Simulation summary

With vdW-DF3-opt2, we obtain for a substitutional phosphorus impurity at the nitrogen site (PN) in inverse perovskite Sc₃InN (1/8 substitution) a N(E) within ~0.4 eV of EF of 0.481 states/eV per atom. With hybrid DFT (HSE06), we obtain for a substitutional zirconium impurity at the scandium site (ZrSc) (10-fold site) in Pd1 Sc2 Zn5 (P2₁/m) (1/8 substitution) a N(E) within ~0.4 eV of EF of 0.364 states/eV per atom.